DFT results

At the transition-state theory on PBEsol with r²SCAN+rVV10's prefactor level, In_1 on Ru(0001) (remark: the same calculation in r2SCAN+rVV10 missed its lab check on barriers; only a scale, as the barrier is under 3 kT) shows a single-path hopping rate in the most favorable direction at 100 °C of 1.2e+11 s⁻¹, a single-path hopping rate in the most favorable direction at 250 °C of 2.3e+11 s⁻¹ and a single-path hopping rate in the most favorable direction at 400 °C of 3.4e+11 s⁻¹. At the r²SCAN+rVV10//PBE0-D3(BJ) level, the gas-phase reaction Al(CH3)BrCl → Al(CH3)Br + Cl (remark: not checked against measurements) shows a reaction enthalpy at 298 K of 486.1 kJ/mol. At the PBE0-D3(BJ) level, gaseous [AlH2(OiPr)]2 shows a R(Al-H), central atom-ligand of 1.589 Å, a R(Al-O), central atom-ligand of 1.846 Å, an IAO charge on the central Al of 0.88 e, a q(Al) of the central atom from Bader analysis of 2.37 e and an internuclear distance between the central atoms of 2.800 Å. At the LDA level, rock-salt Al<sub>0.75</sub>Sc<sub>0.25</sub>N doped with 4.17 at.% In (cation basis) (zero pressure, one Al<sub>34</sub>Sc<sub>12</sub>In<sub>2</sub>N<sub>48</sub> SQS) (remark: the same calculation in r2SCAN+rVV10 missed its lab check) shows an energy relative to the wurtzite phase of 100.1 meV per formula unit.